Calculated properties

r²SCAN run on tetragonal CrPd9Au2 (P4/mmm), In_{Au}, 1 in 4 (remark: not the ground state) finished: spin polarization around the Fermi energy = 19.90 %, largest atomic spin magnetic moment = 3.349 Bohr magnetons
r2SCAN+D3(BJ) run on hexagonal Ca2Au3Bi (P6/mmm), Ti_{Ca} (next to 12 Au and 2 Ca), 1 in 12 finished: spin polarization around the Fermi energy = 2.32 %, largest atomic spin magnetic moment = 1.212 Bohr magnetons
r2SCAN+rVV10 run on ScIrCoGa (F-43m), Zr substituting for Sc, 1 in 8 (remark: doubtful) finished: spin polarization around the Fermi energy = 17.64 %, net spin magnetisation per cell = 2.715 Bohr magnetons
HSE run on cubic Fe11Si5 (Pm-3m), Ge_{Si} (site 2 of 3), 1 in 10 (remark: doubtful: the average over energy may be far from the value at the Fermi level itself, and can even change the other way) finished: spin polarization around the Fermi energy = -39.83 %
GGA-PBEsol run on Fe5Co3 (I4/mmm), (100) surface, 9.9 Å film (remark: doubtful) finished: spin polarization around the Fermi energy = -47.78 %
r2SCAN+D3(BJ) run on TiBiAl2O6 (R3), neutral Li interstitial, 40-atom cell finished: spin polarization around the Fermi energy = 96.15 %, net spin magnetisation per cell = 5 Bohr magnetons, largest atomic spin magnetic moment = 0.951 Bohr magnetons
GGA-PBEsol run on Sc5Co4Sn (P4/mmm) (remark: doubtful) finished: spin polarization around the Fermi energy = 6.92 %, largest atomic spin magnetic moment = 0.360 Bohr magnetons
r²SCAN run on (110) D03 Fe3Ge surface, 6.0 Å film (remark: doubtful) finished: spin polarization around the Fermi energy = -52.04 %
HSE run on hexagonal Hf2MnO3 (P-62c) (remark: doubtful) finished: spin polarization around the Fermi energy = 59.41 %
HSEsol run on (001) tetragonal PdNi4Cu4 surface (I4/mmm), 7.1 Å film (remark: doubtful) finished: spin polarization around the Fermi energy = 1.86 %
r²SCAN run on Ruddlesden-Popper Sr3Fe2O7, H_{O} (site 1 of 3), 1 in 28 (remark: doubtful) finished: spin polarization around the Fermi energy = 32.05 %
GGA-PBEsol run on Ba2Cu2CoO2S2 (I4/mmm) (remark: doubtful) finished: spin polarization around the Fermi energy = -54.13 %